Calculated properties

Compound	Symmetry	Theory	Result
anosovite-type Ta3N5	-	the study of doping limits (r2SCAN, against HSE06's band edges)	n-type doping limit below the conduction band minimum -0.60 eV; p-type dopability limit above the valence band edge 1.38 eV
double perovskite Nd2MgTiO6	-	the study of doping limits (r2SCAN, against HSE06's band edges)	n-type doping limit below the conduction band minimum 0.19 eV; p-type dopability limit above the valence band edge 1.69 eV
tetragonal rutile SnO2	-	the study of doping limits (r2SCAN, against HSE06's band edges)	n-type doping limit below the conduction band minimum -2.52 eV; p-type dopability limit above the valence band edge 0.58 eV; minimum of the electron and hole doping limits -2.52 eV
Ti3Sn2O10	Cmm2	the study of doping limits (r2SCAN, against HSE06's band edges)	n-type doping limit below the conduction band minimum -0.01 eV; p-type dopability limit above the valence band edge 1.51 eV
Al2GeTe	I-42d	the study of doping limits (r2SCAN+rVV10, against HSE06's band edges)	n-type doping limit below the conduction band minimum 0.26 eV; p-type dopability limit above the valence band edge 0.22 eV
In7AlSb8	F-43m	the study of doping limits (r2SCAN, against HSE06's band edges)	n-type doping limit below the conduction band minimum -0.71 eV
Y4Zr3O12	P-1	the study of doping limits (r2SCAN, against HSE06's band edges)	n-type doping limit below the conduction band minimum 1.00 eV; p-type dopability limit above the valence band edge 1.79 eV
PbBi4Te7	P-3m1	the study of doping limits (r2SCAN+rVV10, against HSE06's band edges)	n-type doping limit below the conduction band minimum 0.168 eV; p-type dopability limit above the valence band edge 0.19 eV
BiSb3S6	P21/m	the study of doping limits (r2SCAN+rVV10, against HSE06's band edges)	n-type doping limit below the conduction band minimum 0.30 eV
InSe	R3m	the study of doping limits (r2SCAN+rVV10, against HSE06's band edges)	n-type doping limit below the conduction band minimum -0.70 eV; p-type dopability limit above the valence band edge -0.42 eV
pyrochlore Sc2Si2O7	-	the study of doping limits (r2SCAN, against HSE06's band edges)	n-type doping limit below the conduction band minimum 1.05 eV; p-type dopability limit above the valence band edge 1.21 eV
SmSbO4	P21/c	the study of doping limits (r2SCAN, against HSE06's band edges)	n-type doping limit below the conduction band minimum -0.21 eV; p-type dopability limit above the valence band edge 1.33 eV
Cd3BeS4	I-42m	the study of doping limits (r2SCAN, against HSE06's band edges)	n-type doping limit below the conduction band minimum -0.34 eV
As2Te2S	R-3m	the study of doping limits (r2SCAN+rVV10, against HSE06's band edges)	n-type doping limit below the conduction band minimum 0.42 eV; p-type dopability limit above the valence band edge 0.17 eV
Mg2Cd2Te3Se	C2	the study of doping limits (r2SCAN+rVV10, against HSE06's band edges)	n-type doping limit below the conduction band minimum -0.121 eV; p-type dopability limit above the valence band edge 0.18 eV
chalcopyrite CdSiAs2	I-42d	the study of doping limits (r2SCAN, against HSE06's band edges)	n-type doping limit below the conduction band minimum 0.03 eV; p-type dopability limit above the valence band edge -0.34 eV